Calculations on AgMg2GaS4 in Pmn21 with PBEsol yield a harmonic mean of the directional hole effective masses of 0.862 m_0.
With PBEsol, we obtain for BaPbTi$_2$O$_6$ in Amm2 (remark: doubtful) a harmonic mean of the directional hole effective masses of 1.211 m_0.
Calculations on ordered Ge$_{1.5}$Sn$_{1.5}$N$_4$ in R3 with LDA (remark: doubtful) yield a harmonic mean of the directional hole effective masses of 1.706 m_0.
Calculations on tetragonal scheelite BiVO4 in I41/a with WC (remark: doubtful) yield a harmonic mean of the directional hole effective masses of 1.224 m_0.
With PBE, we obtain for Ga$_2$TiO$_5$ in C2/c (uniaxial strain ∥ [010]: -0.8%) (remark: doubtful) a harmonic mean of the directional hole effective masses of 1.129 m_0.
Calculations on Li$_2$SnWS$_6$ in R3 with PBE (remark: doubtful) yield a harmonic mean of the directional hole effective masses of 0.483 m_0.
With PBEsol, we obtain for ordered Ge$_{0.25}$Si$_{0.75}$O$_2$ in P3 ((0001) biaxial strain, ε$_∥$ = -1.5%, ε$_⊥$ = 0) a harmonic mean of the directional hole effective masses of 1.785 m_0.
Calculations on ordered In$_{0.5}$Ga$_{0.5}$AlO$_3$ in R3 (biaxially strained by -2% in the (10$\bar{1}$0) plane) with PBE+D3(BJ) (remark: doubtful) yield a harmonic mean of the directional hole effective masses of 1.796 m_0.
With PBE, we obtain for Mg2GeSiN4 in Pc a harmonic mean of the directional hole effective masses of 1.681 m_0.
Calculations on WMo3S3Te5 in Pm (at 1 GPa) with GLLB-SC yield a harmonic mean of the directional hole effective masses of 2.363 m_0.
Calculations on AgAlSi$_2$N$_4$ in I$\bar{4}$ with PBE+D3(BJ) yield a harmonic mean of the directional hole effective masses of 1.030 m_0.
Calculations on Sc4Al3N7 in Cm with PBEsol yield a harmonic mean of the directional hole effective masses of 0.419 m_0.
With LDA+U, we obtain for Pb2ZrTiO6 in Pmm2 (-0.5% biaxial strain in the (001) plane) (remark: doubtful) a harmonic mean of the directional hole effective masses of 0.534 m_0.
With r²SCAN, we obtain for Nb$_2$O$_5$ in P2/m (under uniaxial strain of -3% in the [010] direction, other dimensions fixed) (remark: doubtful) a harmonic mean of the directional hole effective masses of 1.740 m_0.
Calculations on ordered Hf$_{0.5}$Zr$_{0.5}$SnSe$_4$ in C2 (biaxially strained by -3% in the (010) plane) with PBE (remark: doubtful) yield a harmonic mean of the directional hole effective masses of 0.659 m_0.
Calculations on Sc$_4$YN$_5$ in Immm with r²SCAN yield a harmonic mean of the directional hole effective masses of 0.360 m_0, a modulus of rigidity (Hill average) of 154.6 GPa, an E$_{Hill}$ of 369.1 GPa, a Poisson's ratio (Hill) of 0.194 and a longitudinal wave speed c$_L$ in a polycrystal of 9.340 km s⁻¹.